DFT results

clean Si(111) 2×2, adatom/rest-atom reconstructed, Cl atom (bonded to Si of the surface) of reacted HCl (split into Cl (on Si) and H (on Si)), coverage 0.65 per nm²
functional: PBEsol ΔSCF on r²SCAN+rVV10 geometries
remark: the real surface's full reconstruction is left out; other products may be lower
Cl 2p3/2 binding energy (referenced to the vacuum level of the adsorbate-free surface, calibrated to one measured line): 203.75 eV